First-principles data

crystal & symmetry & case & method & calculated band gap [eV] \\
\hline
tetragonal Ba$_{2}$F$_{2}$ClI & P4mm, tetragonal & under uniaxial strain of +1% in the [110] direction & DFT-PBEsol & 4.37 \\
monoclinic Na$_{6}$BiSbO$_{8}$ & P2, monoclinic & - & PBE0@PBE & 3.63 \\
As4P3I3 & - & sheet, +4% biaxial strain in its plane & DFT-r2SCAN & 0.23 \\
Ag2Hg2Cl3Br & Pmm2 & - & r2SCAN+D4 & 0.00 \\
orthorhombic Ba$_{2}$YTaF$_{12}$ & C222, orthorhombic & under uniaxial strain of -2% in the [010] direction & HSE06@PBE & 7.37 \\
trigonal ordered Hf$_{0.2}$Ti$_{0.8}$Se$_{2}$ & P-3m1, trigonal & under 1.5 GPa & LDA (VWN) & 0.00 \\
tetragonal Ir$_{2}$Pd & I4/mmm, tetragonal & -4.5% uniaxial deformation along [001], cell otherwise fixed & SCAN & 0.00 \\
Mo4SSe3Te4 & P3m1 & +1.6% biaxial strain in the (0001) plane, other dimensions held & DFT (LDA) & 0.00 \\